Calculated properties

Calculations on P6422 TaSi2(10-10) on Cmce BaB2Se6(001) with r²SCAN+rVV10 (remark: this method failed a lab check: work of separation) yield a separation work of 1.54 J/m^2.

With HSE06 + spin-orbit coupling, we obtain for Ge/Si0.0625Ge0.9375 on Si0.1875Ge0.8125(110) a conduction band offset (Si0.0625Ge0.9375 relative to Ge) of 0.0255 eV, a valence band offset (Ge relative to Si0.0625Ge0.9375) of 0.0643 eV, a calculated band gap Eg of Ge of 0.662 eV and a calculated band gap Eg of Si0.0625Ge0.9375 of 0.752 eV.

With r²SCAN+rVV10, we obtain for hexagonal Hf (0001) on a cubic Dy2O3 (110) substrate a shortest film–substrate distance of 2.03 angstrom and a dipole-induced potential shift at the interface of 3.10 eV.

Calculations on Mo3Nb in contact with SiO2 with r²SCAN (remark: a learned potential made the glass) yield an effective workfunction Φ_eff of 4.08 eV, a metal work function after separation from the dielectric of 3.98 eV and a work per unit area to separate the interface without relaxation of 1.98 J/m^2.

Calculations on double perovskite Ba2NiMoO6 in Fm-3m with r²SCAN+U yield a magnetic moment per atom of 0.00 Bohr magnetons per atom.

With r²SCAN, we obtain for orthorhombic Sr3In2Ge in Pnma a ρ of 4.27 g/cm3, an energy above the lowest-energy combination of other phases of 212 meV per atom and a cohesive energy of 2.77 eV/atom.

With r²SCAN+rVV10 with HSE06 band edges, we obtain for Fd-3m ZnGa2O4(110) on Pa-3 PtAs2(110), fit 2 a valence band offset (ZnGa2O4 relative to PtAs2) of -2.62 eV and a conduction band offset (ZnGa2O4 relative to PtAs2) of 1.09 eV.

With r²SCAN+rVV10 with HSE06 band edges, we obtain for a trigonal TiS2 (0001)/α-B6O (10-11) junction a valence band offset (TiS2 relative to B6O) of 0.964 eV and a conduction band offset (TiS2 relative to B6O) of -1.23 eV.